First-principles data

Task: estimate the RPBE//rev-vdW-DF2 result for an adlayer of atomic F on Al-terminated D023-ZrAl₃(110) (1.47 nm² cell) (remark: not checked against measurements; the surface itself rearranges; may be far too high, as forms that rebuild the surface were set aside).
Answer: mean formation energy per adsorbate (14.3 per nm², against F2(g)) -4.14 eV and mean formation energy per adsorbate (16.3 per nm², against F2(g)) -4.09 eV